Calculated properties

Crystal & System & Theory & Remark & Result \\
\hline
clean Ru(0001) & reaction [C6H4FN]H* + Ru(EtCp)2 → [C6H4FN]Ru(EtCp)* + EtCpH (Ru(EtCp)2 = bis(ethylcyclopentadienyl)ruthenium) at a full inhibitor layer of FC6H4NH2 (bound by FC6H4NH2 → C6H5NF* + ½ H2; 2.5 per nm²), less one molecule per cell,, 1.57 nm² cell & rev-vdW-DF2//r²SCAN+rVV10 & not checked against measurements & transition-state energy (relative to the separated reactants) 1.90 eV; activation barrier (from the adsorbed state) 2.77 eV; reaction energy (from the separated reactants to the adsorbed products) 1.27 eV; reaction energy (from the separated reactants to the separated products) 0.74 eV \\
a-Si3N4 surface at coverages of 4.3 nm⁻² for F and 4.3 nm⁻² for NH & reaction N-H* + Mo(PhEt)2 → N-Mo(PhEt)(PhEt·H)* (Mo(PhEt)2 = bis(ethylbenzene)molybdenum), 1.16 nm² cell & HSE06-D3(BJ)//r²SCAN+rVV10 & r2SCAN+rVV10 missed its lab check on barriers; a lower path may exist; a structure isn't fully relaxed; its edge-sharing tetrahedra may be unusually reactive; one patch of a glass that a learned potential made; the slab has a lower form & transition-state energy (relative to the separated reactants) 1.10 eV \\